compound	system	functional	remark	Ru 3d5/2 core-level binding energy (CLBE, Fermi-level reference, aligned to one measured peak) [eV]	Ru 3d5/2 CLS relative to the substrate component [eV]
adsorbate-free Ru (0001) facet	surface Ru atom (bonded to 9 Ru, and to Si of the adsorbate; level with the adsorbate-free surface's top heavy atom) beside the adsorbed product of the step SiMe3(NMe2) → SiMe3* + NMe2*, coverage 0.99 per nm²	RPBE ΔSCF on r2SCAN+rVV10 geometries	its lab check passed, but had no case like this; the product may have lower forms	279.58	-0.42